Simulation summary

formula, space group, case, method, remark, result, expt.
AlVO4, "P6_3mc, no. 186", -, PBE, -, lattice constant a 5.672 Å; lattice constant c 9.250 Å, -
gamma-TiCu, P4/nmm, "(110) surface, 8.8 Å film", LDA, doubtful: it includes the strain energy of another functional's geometry, surface energy 2.1 J/m², -
Rb4F2BrCl, P4/m, -, revPBE+D3(BJ), doubtful, hole mass (harmonic mean over directions) 1.366 m_e, -
SnCd2Se2Te, "P3m1, no. 156", "S-on-Se substitution (S_Se) (next to 3 Cd and 3 Sn), substitution level 1/8", PBE, doubtful: it includes the strain energy of another functional's geometry, substitution energy 0.1 eV, -
IrCo2Pt3, "P-3m1, no. 164", -, LDA (VWN), -, density of states within about 0.4 eV of the Fermi level 1.260 states/eV per atom; spin polarisation near the Fermi level -31.31 %; largest spin moment on one atom 1.826 μB, -
β-Mg2P2O7, C2/m, -, HSE06@PBE, -, calculated band gap 7.4 eV, -
Fe2Co2PdPtMn2, R3m, -, MACE-MPA-0 (machine-learned potential), -, formation energy 0.0 eV per atom, -
1T-CrTe2, "P-3m1, no. 164", "atomically thin sheet, 2 ML", HSE06, -, calculated band gap 0.0 eV, -
Co2Cu2Al, "I4/mmm, no. 139", -, PET-OMat-S (machine-learned potential), -, elastic constant C44 127.1 GPa; Poisson's ratio (Hill average) 0.345; longitudinal speed of sound in a polycrystal 5.439 km/s; transverse speed of sound in a polycrystal 2.643 km/s; elastic Debye temperature 391.1 K, -
YNaOS, "P3m1, no. 156", "(11-20) facet, 8.5 Å slab", SevenNet-0+D3(BJ) (machine-learned potential), -, surface energy 0.5 J/m², -
PbBi, "P4/mmm, no. 123", "(110) facet, 12.5 Å slab", PBE, "doubtful: the k-mesh, or the interpolation on it, may be too coarse", density of states within about 0.2 eV of the Fermi level 0.603 states/eV per atom, -
alpha-LiBO2, -, "(010) facet, 8.7 Å slab", HSE06@PBE, -, electron affinity 0.9 eV, -
AuCuSb, Pmm2, "(010) surface, 6.3 Å film", PBEsol, -, work function 4.7 eV, -
w-AlN, -, "neutral N vacancy (V_N), 48-atom supercell", LDA, -, calculated widest gap near the Fermi level 2.971 eV; calculated gap between filled and empty levels 0.073 eV, undoped AlN (P63mc): band gap = 6.02 eV
Ti2SiGe, C2/m, "(010) surface, 5.5 Å film", LDA, -, work function 4.1 eV, -
Mo2SSeTe2, "Cm, no. 8", "neutral Te vacancy (V_Te) (site 4 of 4), 24-atom supercell", r²SCAN, doubtful, net spin moment of the cell 0.125 μB; largest spin moment on one atom 0.486 μB, -